DFT results

Calculations on a Zn atom (bonded to 4 O at 1.91 to 2.00 Å) in a-InGaZnO$_4$ (cooling rate 270 K/ps) (pristine structure from quench run 6) with LAK on r²SCAN geometries (remark: such values missed their lab check; a learned potential made the glass) yield a QCC C_Q for Zn-67 of -21.9 MHz. With DFT-r2SCAN, we obtain for a Zn atom (bonded to 3 O; to 4 O without the defect; 3.21 Å from the defect) at interstitial H (charge -1; as a hydroxyl; nearest metals Zn at 2.2 Å, Zn at 2.4 Å, In at 2.6 Å, In at 2.6 Å and In at 2.7 Å) in amorphous In-Zn oxide (In:Zn = 1:1) (remark: such values missed their lab check; a learned potential made the glass; metals trap two of the electrons, and in HSE06 such forms are almost never as stable as charge +1; includes a lasting rearrangement of the glass) a QCC C_Q for Zn-67 of 23.8 MHz and an EFG tensor asymmetry of 0.07.